Simulation summary

DD-RSH-CAM gives Sn on Te's site in rhombohedral Bi2Te3 (R-3m) (on the 6c site with 3 Bi + 2 Te neighbours at a mean 3.36 Å) (remark: a further charge may be stable; a charge may not be stable; this method missed its lab check) a highest stable charge state of 0.00 e.
r²SCAN+rVV10 with HSE06 band edges predicts that an interstitial O atom in paraguanajuatite (Bi2Se3) (remark: a lower state may be missing; a further charge may be stable; this method missed its lab check) has a highest stable charge state of 0.00 e and a lowest stable charge state of -2 e.
HSE06 predicts that a Sr-on-Ga substitution in luzonite Ga0.75Al0.25As (P-43m, No. 215) (ordered alloy) (remark: a lower state may be missing; a further charge may be stable; not checked against measurements) has a highest stable charge state of 0.00 e and a lowest stable charge state of -1 e.
DD-RSH-CAM gives an interstitial Fe atom in rhombohedral LaAlO3 (remark: a lower state may be missing; this method missed its lab check) a highest stable charge state of 3 e and a lowest stable charge state of 0.00 e.
DD-RSH-CAM gives a vanadium-on-Sr substitution in cubic SrTiO3 (remark: this method missed its lab check) a highest stable charge state of 3 e and a lowest stable charge state of -1 e.
HSE06 gives Bi on B's site in BN (F-43m) a highest stable charge state of 2 e and a lowest stable charge state of 0.00 e.
DD-RSH-CAM gives Sn on Se's site in α-GeSe (Pnma) (remark: a further charge may be stable; a charge may not be stable) a highest stable charge state of 4 e.
HSE06 predicts that an Ag-on-Zr substitution in orthorhombic PbZrO3 (remark: a charge may not be stable; the carriers may be the host's own) has a highest stable charge state of 1 e.
DD-RSH-CAM predicts that interstitial Mn in Si2CN4 (Aea2) (remark: a lower state may be missing; this method missed its lab check) has a highest stable charge state of 2 e.
r²SCAN with HSE06 band edges predicts that interstitial Pd in Al7BN8 (Cm) (an ordered alloy) (remark: a lower state may be missing; a charge may not be stable; a further charge may be stable) has a highest stable charge state of 4 e.
r²SCAN+rVV10 with HSE06 band edges predicts that a K-on-Sb substitution in stibnite Sb2S3 (4c Wyckoff site, 6 S neighbors, mean distance 2.84 Å) (remark: a further charge may be stable) has a highest stable charge state of 0.00 e and a lowest stable charge state of -2 e.
r²SCAN with HSE06 band edges gives an interstitial Ag atom in ferroelectric LiTaO3 (remark: a lower state may be missing; the carriers may be the host's own; a charge may not be stable; a further charge may be stable; the guest may have taken a host atom's site) a highest stable charge state of 5 e.
DD-RSH-CAM gives a Rh-on-Ba substitution in tetragonal perovskite BaTiO3 (remark: the perfect host is probably unstable at 0 K; a further charge may be stable) a highest stable charge state of 3 e and a lowest stable charge state of -1 e.
r²SCAN+rVV10 with HSE06 band edges gives a Sn-on-Sb substitution in tetragonal ordered AlSb0.5As0.5 (P-4m2, No. 115) (ordered alloy) (remark: this method missed its lab check) a highest stable charge state of 1 e and a lowest stable charge state of -1 e.
HSE06 gives Rh on Y's site in rhombohedral YOF (R-3m) (remark: a charge may not be stable; the carriers may be the host's own) a highest stable charge state of 3 e.
HSE06 gives an interstitial Co atom in MgAl2O4 spinel (remark: a lower state may be missing; this method missed its lab check) a highest stable charge state of 3 e and a lowest stable charge state of -1 e.
HSE06 predicts that interstitial F in MgZnO2 (Pmc21) (an ordered alloy) (remark: a lower state may be missing; the guest may have taken a host atom's site; this method missed its lab check) has a highest stable charge state of 1 e.
DD-RSH-CAM gives a Pt-on-Zn substitution in ZnTe a highest stable charge state of 1 e and a lowest stable charge state of -2 e.
HSE06 predicts that Gd on Mg's site in MgZnSe2 (P-4m2) (an ordered alloy) (remark: this method missed its lab check) has a highest stable charge state of 1 e and a lowest stable charge state of 0.00 e.
DD-RSH-CAM gives an interstitial O atom in tetragonal ordered Ga0.5Al0.5Sb (P-4m2, No. 115) (ordered alloy) (remark: a lower state may be missing; this method missed its lab check) a highest stable charge state of 0.00 e and a lowest stable charge state of -2 e.
DD-RSH-CAM gives an As-on-Cd substitution in cubic ordered Mg0.75Cd0.25Te (P-43m, No. 215) (ordered alloy) (remark: a further charge may be stable) a highest stable charge state of 1 e.
r²SCAN with HSE06 band edges predicts that a Li-on-Al substitution in cubic ordered Ga0.75Al0.25P (P-43m, No. 215) (ordered alloy) (remark: a further charge may be stable) has a highest stable charge state of 4 e and a lowest stable charge state of -2 e.
DD-RSH-CAM gives an interstitial Si atom in alpha-SnO (remark: a lower state may be missing; this method missed its lab check) a highest stable charge state of 2 e and a lowest stable charge state of 0.00 e.
DD-RSH-CAM gives a Be-on-Sb substitution in orthorhombic Sb2Se3 (4c Wyckoff site, 6 Se neighbors, mean distance 2.95 Å) (remark: this method missed its lab check) a highest stable charge state of 1 e and a lowest stable charge state of -1 e.
HSE06 predicts that an interstitial Fe atom in cubic ordered ZnSe0.25S0.75 (P-43m, No. 215) (ordered alloy) (remark: a lower state may be missing; this method missed its lab check) has a highest stable charge state of 2 e and a lowest stable charge state of 0.00 e.
HSE06 predicts that an interstitial Ru atom in bixbyite La2O3 (remark: a lower state may be missing; a further charge may be stable; this method missed its lab check) has a highest stable charge state of 5 e and a lowest stable charge state of 0.00 e.
HSE06 predicts that Y on Zn's site in zinc-blende ZnS (F-43m) (remark: this method missed its lab check) has a highest stable charge state of 1 e and a lowest stable charge state of 0.00 e.
r²SCAN+rVV10 with HSE06 band edges predicts that a P-on-Ge substitution in triclinic ordered GeSe0.25S0.75 (P-1, No. 2) (ordered alloy, 2i site coordinated by 2 S and 1 Se, mean distance 2.47 Å) (remark: this method missed its lab check) has a highest stable charge state of 1 e and a lowest stable charge state of -1 e.
DD-RSH-CAM gives a Mo-on-Ga substitution in cubic ordered Ga0.25Al0.75P (P-43m, No. 215) (ordered alloy) a highest stable charge state of 1 e and a lowest stable charge state of -1 e.
DD-RSH-CAM gives interstitial Pt in zinc-blende ZnSe (F-43m) (remark: a lower state may be missing; a further charge may be stable; this method missed its lab check) a highest stable charge state of 2 e and a lowest stable charge state of 0.00 e.
r²SCAN with HSE06 band edges gives a Ni-on-Ti substitution in rhombohedral ordered PbZr0.5Ti0.5O3 (R3m, No. 160) (remark: a charge may not be stable; this method missed its lab check) a highest stable charge state of 2 e.
DD-RSH-CAM gives an interstitial Li atom in alpha-NbO2 (I41/a, No. 88) (remark: a lower state may be missing; this method missed its lab check) a highest stable charge state of 1 e and a lowest stable charge state of 0.00 e.